formula & space group & theory & remark & result \\
\hline
Pr$_{2}$CuTl & Fm$\bar{3}$m, cubic & r2SCAN meta-GGA & - & theoretical density 8.37 g cm⁻³; E$_{hull}$ (compound itself excluded from the hull) 109 meV atom⁻¹; density of states at the Fermi level 0.89 per eV per atom \\
SrB$_{2}$O$_{4}$ & Pbcn, orthorhombic & r2SCAN+rVV10 & without LO-TO splitting & highest phonon wavenumber at q = 0 (without LO–TO splitting) 1591 cm^-1 \\